Computed values

Ta5Zn (P-62m); OFR2; volume 17.5 Å³ per atom
ZrIr2Co (C2/m); PET-OMat-S (machine-learned potential); volume 14.9 Å³ per atom
KSrBi (F-43m); rSCAN; volume 45.0 Å³ per atom
Pb2MgSnTe4 (P4mm); HSE06; volume 32.1 Å³ per atom
ordered Cd0.4Mg0.6S0.6Se0.4 (Imm2); HSEsol; volume 24.5 Å³ per atom
CdAu2Sn (Fm-3m); r²SCAN; volume 20.4 Å³ per atom
Sc2FeCuCo4C2 (I4/mmm); HSE06 (remark: doubtful: the cells may be in different spin or electronic states, so their differences needn't come from the stated change); volume 10.9 Å³ per atom
WAl (Pmma); r²SCAN+D3(BJ); volume 15.1 Å³ per atom
VCu (Pm-3m); r²SCAN; volume 12.6 Å³ per atom
Ti6In2N (Fm-3m); PBEsol; volume 15.7 Å³ per atom
O3-LiMoO2, at 6 GPa; r²SCAN; volume 8.6 Å³ per atom
Ba2Cu2In (Immm); HSE06; volume 30.6 Å³ per atom
HfPdAgSn (F-43m); LAK; volume 19.4 Å³ per atom
WVGe2Si2 (Amm2); r²SCAN; volume 13.9 Å³ per atom
Lu2Sc2S3O4 (Amm2); HSE06; volume 15.0 Å³ per atom
Ca2Pt5AuAl4 (Cmmm), -0.75% uniaxial strain along [001]; r²SCAN; volume 17.8 Å³ per atom
InAu5Al (P4/mmm); r²SCAN+SOC; volume 18.2 Å³ per atom
MnSnNi10 (C2/m); r²SCAN+rVV10; volume 11.3 Å³ per atom
Hg6S5Se (Pmm2); r²SCAN; volume 26.6 Å³ per atom
MgZn5SSe5 (Cm); HSE06; volume 22.3 Å³ per atom
ordered In0.75Al0.25As0.75Sb0.25 (Pm); r²SCAN; volume 28.6 Å³ per atom
AgInRuH6 (P312); SevenNet-0+D3(BJ) (machine-learned potential); volume 10.0 Å³ per atom
SrMnRhAs2 (F222); r²SCAN; volume 20.3 Å³ per atom
PtAu5 (C2/m), at 8 GPa; r²SCAN; volume 16.4 Å³ per atom